First-principles data

Calculations on an O atom (bonded to 3 Ga; to 2 Ga and 1 Zn without the defect; 1.88 Å from the defect) at an O vacancy (charge 0; the missing O was bonded to 2 Ga and 1 Zn; nearest metals Ga at 1.1 Å, Zn at 2.1 Å, Ga at 2.8 Å, Ga at 3.0 Å and Ga at 3.2 Å) in a-InGaZnO4 with DFT (r2SCAN) (remark: such values missed their lab check; a learned potential made the glass; the sign means little, as η is near 1) yield a ¹⁷O quadrupolar coupling constant C_Q of 5.27 MHz and a quadrupolar asymmetry of 0.90.